Calculated properties

r²SCAN run on hexagonal Ta4Zn3(10-10) surface in P6/mmm, outermost layer Ta, subsurface 2 Zn finished: E_vac − EF = 3.93 eV
r²SCAN run on monoclinic Sr3Zn2In4(100) surface in C2/m, outermost layer a half layer of Sr, subsurface In finished: E_vac − EF = 2.62 eV
r²SCAN run on hexagonal CeMgTl(10-11) surface in P-62m, outermost layer Mg, subsurface Ce finished: E_vac − EF = 2.92 eV
r²SCAN run on HfRuP in P-62m, (0001) surface, ending in Hf3P over Ru3P2 finished: E_vac − EF = 4.33 eV
r²SCAN run on orthorhombic Ba2FeNi2N2(001) surface in Cmce, outermost layer Fe, subsurface Ba finished: E_vac − EF = 2.92 eV
r²SCAN run on HoPd2Sn in Fm-3m, (100) surface, ending in 2 Pd over HoSn finished: E_vac − EF = 4.48 eV
r²SCAN run on Mg2Ni3Ga in R-3m, (0001) surface, ending in half a plane of Ga over Mg finished: E_vac − EF = 3.74 eV
r²SCAN run on Nb2CS MAX phase(10-11) surface in P6_3/mmc, outermost layer S, subsurface Nb and C finished: E_vac − EF = 4.09 eV
r²SCAN run on Ba8RhPtAu2 in P2/m, (001) surface, ending in half a plane of Au over 2 Ba finished: E_vac − EF = 2.87 eV
r²SCAN run on Sc6MgIn in P4/mmm, (001) surface, ending in ScIn over 2 Sc finished: E_vac − EF = 3.32 eV
r²SCAN run on tetragonal Ba3Bi2O7(103) surface in I4/mmm, outermost layer a half layer of O, subsurface Ba finished: E_vac − EF = 3.33 eV
r²SCAN run on cubic Sr3Nb4O12(211) surface in Im-3, outermost layer 2 O (out of 3 O), subsurface SrNb2O2 finished: E_vac − EF = 4.00 eV
r²SCAN run on Ru7IrO16 in Immm, (011) surface, ending in half a plane of Ru over O, RuO2, O, Ru, O and IrO2 finished: E_vac − EF = 4.98 eV
r²SCAN run on Heusler DyPd2Sn(100) surface, outermost layer DySn, subsurface 2 Pd finished: E_vac − EF = 3.38 eV
r²SCAN run on tetragonal Hf4NiP(001) surface in P4/mcc, outermost layer NiP, subsurface 4 Hf finished: E_vac − EF = 4.31 eV
r²SCAN run on L21 Ni2TiGa(111) surface, outermost layer a half layer of Ni, subsurface Ti finished: E_vac − EF = 3.93 eV
r²SCAN run on orthorhombic La5Ge2C2(110) surface in Pbam, outermost layer La, subsurface Ge finished: E_vac − EF = 2.40 eV
r²SCAN run on hexagonal SnGe(0001) surface in P6_3mc, outermost layer Sn, subsurface Ge finished: E_vac − EF = 4.48 eV
r²SCAN run on hexagonal YbAgSi(11-21) surface in P-62m, outermost layer 2 Si, subsurface 2 Yb finished: E_vac − EF = 3.97 eV
r²SCAN run on orthorhombic Fe5Ga(001) surface in Cmmm, outermost layer a half layer of Fe, subsurface Fe2Ga finished: E_vac − EF = 3.88 eV
r²SCAN run on hexagonal TbAuGe(0001) surface in P6_3mc, outermost layer a half layer of Tb, subsurface Au finished: E_vac − EF = 2.41 eV
r²SCAN run on triclinic Ta3S5(1-13) surface in P1, outermost layer 2 S (out of 5 S), subsurface 5 Ta finished: E_vac − EF = 5.05 eV
r²SCAN run on orthorhombic CaAg(010) surface in Cmcm, outermost layer Ca, subsurface Ag finished: E_vac − EF = 2.65 eV
r²SCAN run on orthorhombic CuIrO4(010) surface in Cmmm, outermost layer O, subsurface CuIrO2 finished: E_vac − EF = 7.21 eV